Calculated properties

oxidative attack of the aqueous HO2⁻ ion on the Ge–Si bond of Ge(OSiH3)3-SiH3 (a model cluster for SiGe covered by its native oxide), multistep oxidation in 1 M etchant with 3 extra explicit solvent waters / PBE0-D3(BJ)/SMD//B3LYP-D4 (remark: this method missed its lab check; in ωB97M-V/SMD it lies below a neighboring minimum, so is no barrier from that side) / relative Gibbs energy of TS3 (Ge-Si scission, 25 °C, separated reactants = 0): -4.5 kJ mol⁻¹
MoBr3/Mo(321) / RPBE//rev-vdW-DF2 (remark: the same calculation in rev-vdW-DF2 missed its lab check; some starts fell apart, so it may be short-lived) / ΔE_ads (negative for stable adsorption): -4.10 eV / E_f [reference phases: Mo(s), HBr(g), H2(g)]: -3.74 eV
amorphous Ga-Zn-O with Ga:Zn = 1:5, O atom (bonded to 2 Ga and 1 Zn; 3.38 Å from the defect) at an O vacancy (charge +2; the missing O was bonded to 1 Ga and 3 Zn; nearest metals Zn at 2.3 Å, Zn at 2.4 Å, Ga at 2.7 Å, Zn at 2.7 Å and Zn at 3.2 Å) / r²SCAN (remark: not checked against measurements; a learned potential made the glass; without the cell's charged background, about 0.2 eV higher per unit of positive charge; with the core hole its sign may differ) / O 1s binding energy shift without final-state effects, relative to the O average in the defect-free film: 0.47 eV / change in the atom's initial-state O 1s binding energy on introducing the defect: 0.28 eV
heavily Be-doped GaN (P6₃mc) at a doping level of 9.2×10²⁰ cm⁻³ (2.08% of Ga replaced), periodically doped with neutral impurities, r2SCAN cell parameters from before doping, excluding SOC / r²SCAN (remark: the same calculation in HSE06 missed its lab check) / blue shift of the absorption edge: 0.230 eV / hole conductivity effective mass: 1.48 m_e / ħω_p: 0.922 eV